Task: estimate the LAK on r²SCAN geometries result for an O atom (bonded to 4 Zn at 1.95 to 1.97 Å) in amorphous indium-zinc oxide (1:3 In:Zn) (defect-free, melt-quenched sample 2) (remark: such values missed their lab check; a learned potential made the glass).
Answer: ¹⁷O NMR quadrupolar coupling parameter C_Q 3.45 MHz

Task: estimate the PBEsol ΔSCF on r²SCAN+rVV10 geometries result for an N atom (in C6H18HfN3; bonded to 2 C and Hf; accepting an H bond from N; one of 3 alike) of the adsorbed product of the step N-H* + Hf(NMe2)4 → N-Hf(NMe2)3* + HNMe2 on (111) surface of TiN with a full NH overlayer where the next nitrogen layer would lie (areal coverage of 1.08 per square nanometer) (remark: not checked against measurements; an idealized termination; the product may have lower forms; the hole is probably overscreened in this small cell).
Answer: N 1s XPS chemical shift vs. N bonded to 2 C and Hf in tetrakis(dimethylamido)hafnium vapor with the work function of the adsorbate-free surface added -2.49 eV

Task: estimate the optB88-vdW//r²SCAN+rVV10 result for an inhibitor layer of 1,3-diisopropylimidazol-2-ylidene (bound by IiPr → IiPr*) on bare Cu(111) (1.48 nm² cell) (remark: r2SCAN+rVV10 missed its lab check on layers' densities and losses).
Answer: differential reaction energy per molecule between coverages of 0 and 0.7 nm⁻² -2.12 eV, differential reaction energy per molecule between coverages of 0.7 and 1.3 nm⁻² -2.07 eV and differential reaction energy per molecule between coverages of 1.3 and 2 nm⁻² -0.71 eV

Task: estimate the HSE06-D3(BJ)//r²SCAN+rVV10 result for the etch step (*N)2(*NH)Si(OH) + HF(g) → (*N)2SiF(OH)···*NH2 (HF adding across the Si-N back bond (to *NH)) on β-Si₃N₄(0001) surface with 6.0 NH₂ groups and 6.0 NH groups per nm² (1.50 nm² supercell) (remark: r2SCAN+rVV10 missed its lab check on barriers; a higher saddle may lie on the way).
Answer: energy barrier from the adsorbed reactants to the transition state 1.42 eV, TS energy relative to isolated reactants 0.74 eV and energy barrier for the reverse reaction 0.22 eV

Task: estimate the CCSD(T)//ωB97X-D3(BJ) result for TaH₂⁺ formation from gas-phase TaH₃ (e⁻ + TaH₃ → TaH₂⁺ + H + 2e⁻) (remark: not checked against measurements).
Answer: thermochemical onset at 0 K 10.55 eV

Task: estimate the HSE06 result for t-phase HfO₂ (space group P42/nmc) with 6.25 cation% Ca and 6.25 cation% Mo (fully relaxed Hf₂₈Ca₂Mo₂O₆₄ supercell, one special quasi-random structure) (remark: not checked against measurements; the tetragonal cell is distorted, and is tetragonal only on average).
Answer: calculated Eg (counting any defect levels) 3.78 eV

Task: estimate the ωB97M-V//ωB97X-D3(BJ) result for the gas-phase dissociative ionization e⁻ + SiMe2(OiPr) → SiMe2 + OiPr⁺ (rearranged) + 2 e⁻ (remark: not checked against measurements).
Answer: thermochemical onset at 0 K 9.24 eV

Q: What does PBEsol give for Hf₀.₅Zr₀.₅O₂:Gd (Pca2₁, 12.5% cation-site substitution, 3.12% of O sites vacant for charge balance) ((001) film, biaxial strain ε = -2%, one quasi-random cation arrangement in a Hf₁₄Zr₁₄Gd₄O₆₂ cell) (remark: not checked against measurements)?
A: The mean static dielectric constant at fixed strain is 24.3, the κ along the surface normal of the film (static, fixed strain) is 27.9, the one third of the trace of the optical dielectric tensor is 5.19, the static dielectric tensor component ε11 at fixed strain, with 1 along the long axis a is 20.9, the κ along b (static, fixed strain) is 24.1 and the static dielectric constant parallel to the polarization axis c at constant strain is 27.9.

Q: What does transition-state theory on r²SCAN+rVV10 give for the reaction NMe2* + H* → HNMe2 (ligand's removal by adsorbed hydrogen; following HNMe2 → NMe2* + H*) on clean (111) surface of Rh (surface cell area 0.99 nm²) (remark: not checked against measurements; a higher saddle may lie on the way; r2SCAN+rVV10's magnetism here may be an artefact; the products lie above the transition state)?
A: The base-10 logarithm of the barrier-crossing rate constant in s⁻¹ at 100 °C is -2.1, the base-10 logarithm of the barrier-crossing rate constant in s⁻¹ at 200 °C is 1.4, the base-10 logarithm of the barrier-crossing rate constant in s⁻¹ at 300 °C is 3.6 and the base-10 logarithm of the barrier-crossing rate constant in s⁻¹ at 400 °C is 5.2.

Task: estimate the rev-vdW-DF2 result for cyclo[CH(SiI)CHCHCHCH] adsorbed on Sc/Si-terminated ScSi(010) (axes c < a < b) (remark: some starts fell apart, so it may be short-lived).
Answer: nearest surface Sc distance from adsorbate I 3.01 angstrom, shortest silicon-silicon bond from adsorbate to surface 2.70 angstrom, nearest surface Sc distance from adsorbate Si 2.75 angstrom, r(I–Si) within the adsorbate 2.83 angstrom, r(Si–C) within the adsorbate 2.02 angstrom and r_max(C–C), adsorbate-internal bonds 1.48 angstrom

Task: estimate the scalar-relativistic r²SCAN result for a free pair of neutral sodium and technetium atoms (zero of energy at infinitely separated atoms, lowest electronic state obtained) (remark: not checked against measurements).
Answer: interaction potential at an internuclear distance of 0.5 Å 944.3 eV, interaction potential at an internuclear distance of 0.6 Å 517.8 eV and interaction potential at an internuclear distance of 0.7 Å 304.0 eV

Q: What does ωB97M-V//ωB97X-D3(BJ) give for gaseous MoCl5(SMe2)⁻ (triplet, anion of: pentachloro(dimethyl sulfide)molybdenum) (remark: the singlet is spin-contaminated, so the true gap is probably about twice this)?
A: The singlet–triplet splitting ΔEST (singlet minus triplet, no ZPE) is 0.34 eV.

Task: estimate the ωB97X-D3(BJ) result for gaseous IrCp(CO)(CNMe)⁻ (doublet, anion of: carbonyl(cyclopentadienyl)(methyl isocyanide)iridium) (remark: the ion is at best metastable).
Answer: Ir Hirshfeld charge 0.02 e, Hirshfeld charge on the Cp ligand -0.35 e, q_Hirshfeld(CO) -0.25 e, Hirshfeld charge on the methyl isocyanide ligand -0.41 e, Hirshfeld Nα − Nβ for the Ir atom 0.20 and Hirshfeld spin on Cp 0.12

Task: estimate the r2SCAN result for a Ga atom (bonded to 4 O; 2.39 Å from the defect) at interstitial H (charge +1; as a hydroxyl; nearest metals Zn at 2.4 Å, Ga at 2.4 Å, In at 2.4 Å, Ga at 2.8 Å and In at 2.8 Å) in amorphous In-Ga-Zn oxide (In:Ga:Zn = 1:2:1) (remark: not checked against measurements; a learned potential made the glass; without the cell's charged background, about 0.2 eV higher per unit of positive charge; with the core hole its sign may differ).
Answer: ΔEB(Ga 1s, initial state) with respect to the pristine-film Ga average 0.41 eV and defect-induced initial-state shift in the Ga 1s binding energy of the same atom 0.23 eV

Task: estimate the RPBE ΔSCF on r²SCAN+rVV10 geometries result for a surface Ru atom (bonded to 6 Al and 4 Ru, and to Cl and Mo of the adsorbate; 0.2 Å above the adsorbate-free surface's top heavy atom) beside reacted MoOCl4 (split into Cl3MoO (on Al and Ru) and Cl (on Al and Ru)) on bare RuAl(110) (coverage 1.00 per nm²) (remark: its lab check passed, but had no case like this; its calibration, in a metal, may not carry over; other products may be lower).
Answer: ruthenium 3d5/2 electron binding energy below the Fermi level after calibration against a single experimental peak 278.93 eV

Q: What does r²SCAN+rVV10 give for the etch step (*Ge)3Ge(OH) + HF(g) → (*Ge)2GeF(OH) + *GeH (HF breaking the Ge-Ge back bond) on H-covered Ge(111) with one adatom bound to each topmost Ge (1.25 nm² supercell) (remark: this method missed its lab check on barriers)?
A: The energy barrier from the adsorbed reactants to the transition state is 2.12 eV and the energy barrier for the reverse reaction is 1.28 eV.

Task: estimate the r²SCAN+rVV10//rev-vdW-DF2 result for AlH₂ on the (110) surface of molybdenum (remark: the same calculation in rev-vdW-DF2 missed its lab check; some starts fell apart, so it may be short-lived).
Answer: formation energy with respect to solid Al and gas-phase H₂ -1.45 eV

Q: What does r2SCAN give for an O atom (bonded to 3 Ga; 2.56 Å from the defect) at an O vacancy holding one H (charge +1; as H on metal; the missing O was bonded to 3 Ga; nearest metals Ga at 1.7 Å, Ga at 1.9 Å, Ga at 2.1 Å, Ga at 3.3 Å and Ga at 3.4 Å) in amorphous Ga2O3 (remark: not checked against measurements; a learned potential made the glass; without the cell's charged background, about 0.2 eV higher per unit of positive charge; with the core hole its sign may differ)?
A: The ΔEB(O 1s, initial state) with respect to the pristine-film O average is -0.01 eV and the defect-induced initial-state shift in the O 1s binding energy of the same atom is -0.15 eV.

Q: What does transition-state theory on rev-vdW-DF2//r²SCAN+rVV10 give for the reaction Si2H6(g) → Si2H5* + H* (dissociative adsorption) at the two atoms of one dimer (bare Si and bare Si) on clean Ge(001)-(2×1) surface with Si as the topmost atomic layer (surface cell area 2.56 nm²) (remark: r2SCAN+rVV10 missed its lab check on barriers)?
A: The log10 of the reaction rate per free site in s⁻¹ from the gas at 1 Torr and 300 °C is 3.1, the log10 of the reaction rate per free site in s⁻¹ from the gas at 1 Torr and 400 °C is 2.8, the log10 of the reaction rate per free site in s⁻¹ from the gas at 1 Torr and 500 °C is 2.6, the log10 k_ads→TS (k in s⁻¹) at 300 °C is 9.5, the log10 k_ads→TS (k in s⁻¹) at 400 °C is 9.8 and the log10 k_ads→TS (k in s⁻¹) at 500 °C is 10.0.

Task: estimate the PBEsol result for Al substituting for Cu at the metastable form of the coincidence interface of Al-terminated θ-CuAl2(001) with N-terminated WC-type TaN(0001) (1.08 nm² per antisite atom, 3:15 surface unit cells, rotation angle 15°, misfit strains of 0.1% and -3.7% taken up by TaN) (remark: not checked against measurements; an idealized interface, with no sites tried inside the TaN; the clean interface may be only metastable; a lower structure may exist).
Answer: segregation energy at the most stable site, relative to a substitutional site in bulk CuAl₂ (negative = favorable segregation) -0.96 eV

Q: What does ωB97M-V/SMD//B3LYP-D4 give for the reaction of the HF₂⁻ ion with Ge(SiH₃)₃-H (a cluster model of SiGe) in water that breaks the Ge-H bond (explicit solvation by 3 extra waters, 1 molar etchant, direct channel, not via an adduct) (remark: this method missed its lab check; ωB97M-V's barriers for Ge and SiGe are far above those from measured etch rates)?
A: The Gibbs free energy barrier at 25 °C (largest rise from the reactants or any preceding minimum) is 138.9 kJ/mol, the log10(k_Eyring/s⁻¹) per bond at 25 °C with 1 mol/L etchant is -11.5 and the Eyring log(k2/M⁻¹ s⁻¹) per bond at 25 °C and infinite dilution is -11.5.

Q: What does B2GP-PLYP-D3(BJ)//ωB97X-D3(BJ) give for the gas-phase dissociative electron attachment e⁻ + SiHMe(OEt)2 → SiMe(OEt)2⁻ + H (remark: not checked against measurements)?
A: The thermochemical onset at 0 K is 2.91 eV.

Q: What does r2SCAN give for an O atom (bonded to 2 In and 1 Ga; 2.68 Å from the defect) at an O vacancy holding one H (charge +1; as H on metal; the missing O was bonded to 3 In and 1 Zn; nearest metals Zn at 2.1 Å, In at 2.1 Å, In at 2.6 Å, In at 2.8 Å and Ga at 3.0 Å) in InGaZnO₄ (amorphous) (remark: not checked against measurements; a learned potential made the glass; the structure isn't a minimum in HSE06; without the cell's charged background, about 0.2 eV higher per unit of positive charge; with the core hole its sign may differ)?
A: The ΔEB(O 1s, initial state) with respect to the pristine-film O average is -0.21 eV and the defect-induced initial-state shift in the O 1s binding energy of the same atom is 0.19 eV.

Task: estimate the ωB97M-V//ωB97X-D3(BJ) result for the dissociative attachment process e + WCl₃(OH) → Cl + WCl₂(OH)⁻ in the gas phase (remark: not checked against measurements; a ground state's spin is unsure).
Answer: thermochemical onset at 0 K 2.51 eV